{"formula": "electron-impact cracking of GeHCl gas to GeCl⁺ + H + 2e⁻", "xc": "ωB97M-V//ωB97X-D3(BJ)", "remark": "not checked against measurements", "Eth (thermochemical, 0 K) [eV]": 10.08}
{"formula": "gas-phase ion-pair formation e⁻ + TiCp(OH) → Ti(OH)⁺ + Cp⁻ + e⁻", "xc": "B2GP-PLYP-D3(BJ)//ωB97X-D3(BJ)", "remark": "not checked against measurements", "Eth (thermochemical, 0 K) [eV]": 9.26}
{"formula": "a-InGaZnO (In:Ga:Zn = 1:2:1)", "case": "O atom (bonded to 1 In, 1 Ga and 2 Zn at 1.85 to 2.18 Å), no defects, quench #4", "xc": "LAK on r²SCAN geometries", "remark": "such values missed their lab check; a learned potential made the glass", "¹⁷O quadrupole coupling C_Q (eQV_zz/h) [MHz]": -1.71}
{"formula": "pair of neutral H and Cl atoms in vacuum", "case": "for the lowest state found, signed by the polarity of the chlorine end", "xc": "scalar-relativistic r²SCAN", "dipole moment μ at an interatomic distance of 0.05 Å [D]": -0.19, "dipole moment μ at an interatomic distance of 0.07 Å [D]": -0.32, "dipole moment μ at an interatomic distance of 0.1 Å [D]": -0.45, "dipole moment μ at an interatomic distance of 0.125 Å [D]": -0.49, "dipole moment μ at an interatomic distance of 0.15 Å [D]": -0.48, "dipole moment μ at an interatomic distance of 0.2 Å [D]": -0.40}
{"formula": "defect complex of Ti_Ga and H near the interface of amorphous Al₂O₃ on amorphous InGa₃Zn₂O₈", "case": "2.2 Å into the a-InGa₃Zn₂O₈ from interface 1", "xc": "HSE06", "remark": "one site in one model", "net magnetic moment (spin only) in charge state +2 [μ_B]": 0.00}
{"formula": "S-substituted GaN (P63mc, N-site dopant fraction 2.78%, dopant concentration 1.2×10²¹ cm⁻³)", "case": "periodic charge-neutral doping, pristine r2SCAN lattice constants", "xc": "r²SCAN", "remark": "not checked against measurements", "average relative lattice constant change expected on relaxing the supercell [%]": 0.714, "strain along the c axis if the cell were allowed to relax [%]": 0.822, "basal-plane strain upon cell relaxation [%]": 0.659, "dopant lattice expansion coefficient β = (Δa/a)/N [Å3]": 5.85, "calculated ΔEg from dopant-induced strain only [eV]": -0.149}
{"formula": "gas-phase dissociative ionization e⁻ + TiCp2Me → TiCp2 + CH3⁺ + 2 e⁻", "xc": "B2GP-PLYP-D3(BJ)//ωB97X-D3(BJ)", "remark": "not checked against measurements", "Eth (thermochemical, 0 K) [eV]": 11.94}
{"formula": "GaN in the flat-layer P6_3/mmc-type hexagonal structure (planarity imposed), 8.33% of cation sites occupied by Sc", "case": "pinned to the wurtzite polymorph's (0001) surface mesh, biaxial in-plane strain of -1%, cation disorder from a single Ga₄₄Sc₄N₄₈ SQS", "xc": "r²SCAN", "remark": "not checked against measurements", "energy relative to the wurtzite film [meV per formula unit]": 557.5}
{"formula": "gaseous Zr(NH2)(NMe2)2⁻", "case": "singlet, anion of: amidobis(dimethylamido)zirconium", "xc": "r²SCAN-D4//ωB97X-D3(BJ)", "S–T gap E_triplet − E_singlet (without ZPVE) [eV]": 0.37}
{"formula": "first intermediate in the aqueous cleavage of the W-O bond of WO2(OH)-OWO2OH (a cluster model of WO3) by HF2⁻ with NH4⁺", "case": "3 further explicit waters, etchant at 1 mol/L, its parts already together, a path on which the metal first binds the new group; at this point: with the bond whole and a new group other than water on the metal", "xc": "B3LYP-D4/C-PCM", "W–O distance to the leaving group [angstrom]": 1.975, "new-bond length d(W–F) [angstrom]": 2.134, "∠(new bond, bond to LG) [°]": 82}
{"formula": "the gas-phase dissociative electron attachment e⁻ + Ti(OiPr) → Ti⁻ + OiPr", "xc": "ωB97M-V//ωB97X-D3(BJ)", "remark": "not checked against measurements; a ground state's spin is unsure", "Eth (thermochemical, 0 K) [eV]": 3.82}
{"formula": "the (10-14) twin boundary in corundum Al2O3", "xc": "r²SCAN", "remark": "not checked against measurements", "GBE (grain boundary energy) [J/m^2]": 1.953, "excess volume per unit area [angstrom]": 0.11}
{"formula": "near-interfacial V_O in an amorphous HfO₂/InGa₃Zn₂O₈ bilayer, both layers amorphous", "case": "1.0 Å into the amorphous HfO2 from interface 1, total charge 0, reaction: the O vacancy + H2 → 2 H on its cations", "xc": "HSE06", "remark": "one path at one site in one model; the H2 is bound to the site; an end point may not be fully relaxed; the reactants have a lower arrangement; not checked against measurements", "energy of the reaction-path starting point relative to the neutral site and H₂ at infinite separation [eV]": 0.09}
{"formula": "dissociation of adsorbed Al(CH₃CH(CH₂)CH₃)F₂ into adsorbed AlF₂ and adsorbed CH₃CH(CH₂)CH₃ on Al/Rh-terminated RhAl(110)", "xc": "optB88-vdW//rev-vdW-DF2", "remark": "this method puts whole depositions too far uphill", "reaction energy at infinite separation of the adsorbed species [eV]": 0.21}
{"formula": "interstitial C near the interface of SiO₂ with the polar 4H-SiC faces, (0001) and (000-1)", "case": "6.8 Å into the 4H-SiC from interface 1, the Si face, (0001), of 4H-SiC against SiO₂, bonded to 1 C + 2 Si at charge +2, bonded to 1 C + 3 Si at charge -2", "xc": "HISS", "remark": "one site in one model; the same calculation in HSE06 missed its lab check", "trap energy ET − EV for the +1/0 transition, with EV of 4H-SiC [eV]": 1.88, "trap energy ET − EV for the 0/-1 transition, with EV of 4H-SiC [eV]": 2.77, "trap energy ET − EV for the -1/-2 transition, with EV of 4H-SiC [eV]": 3.25}
{"formula": "aqueous cleavage of the Ti-N bond of Ti(OH)3-NHTi(OH)3 (a cluster model of the oxidised surface of a nitride of Ti) by acetic acid", "case": "microsolvated by 3 extra waters, 1 mol/L etchant, metal binds the entering ligand first", "xc": "ωB97M-V/SMD//B3LYP-D4", "remark": "this method missed its lab check; the change with temperature is unreliable; a lower path may exist; the metal has fewer neighbors than in many solids, so may react far more easily than its film; the metal may hold too few waters; ωB97M-V's barriers on metals are below measured ones; forms with a further bridge, which can be much lower, were left out", "Gibbs free energy barrier at 80 °C (largest rise from the reactants or any preceding minimum) [kJ/mol]": 18.0, "per-bond log10 TST rate (rate in s⁻¹) for 1 M etchant at T = 80 °C": 10.2}